Calculated properties

With RPBE on r²SCAN+rVV10 geometries, we obtain for one Ti atom on free-standing pristine monolayer h-BN, at 4% biaxial tension (remark: not checked against measurements; assumes that the spin changes freely) a ΔE‡ for passage through the sheet, relative to the landing site of 3.22 eV. With HSE06+rVV10 on r²SCAN+rVV10 geometries, we obtain for a single Ni atom on free-standing graphene with a mono-H-terminated divacancy (4 rim atoms, one H each) (remark: not checked against measurements; a trap on the path costs more to leave; leaving the opening costs more) a ΔE‡ for passage through the sheet, relative to the landing site of 0.45 eV. Calculations on Pt single atom on pristine 1H-phase MoS2 monolayer, free-standing with HSE06+rVV10 on r²SCAN+rVV10 geometries (remark: not checked against measurements) yield a ΔE‡ for passage through the sheet, relative to the landing site of 4.20 eV. With HSE06+rVV10 on r²SCAN+rVV10 geometries, we obtain for an Mo adatom on suspended graphene containing a divacancy (DV) (remark: not checked against measurements; leaving the opening costs more) a ΔE‡ for passage through the sheet, relative to the landing site of 1.59 eV.